r²SCAN+rVV10 with HSE06 band edges gives the interface between Ni(111) and wolframite-structured MgWO4(010) a φBn of 0.78 eV. r²SCAN+rVV10 with HSE06 band edges predicts that InGaN2(010) [wurtzite (10-10)] contacted by MoSi2(001) (remark: this method failed a lab check: a barrier's change between two metals on one substrate) has a φBn of -0.29 eV and a φBp of 1.88 eV. hybrid DFT (HSE06) gives Pt-for-Ni substitution at the NiSi0.5Ge0.5(10-1)/Si0.5Ge0.5(111) interface (incorporated dose: 1.88x10^14 at/cm2) (remark: an idealized interface; the same calculation in r2SCAN failed its lab check) an electron Schottky barrier height of 0.44 eV and a p-type Schottky barrier height of 0.48 eV. r²SCAN+rVV10 with HSE06 band edges gives InGaO3(11-20) contacted by V3B4(001) (remark: this method failed a lab check: a barrier's change between two metals on one substrate) a φBn of -0.18 eV and a φBp of 3.47 eV.